crystal, symmetry, theory, mean bond length between the Ti site and its 6 nearest neighbours [Å]
K2CaTiSe4, "P2/m, no. 10", HSE, 2.627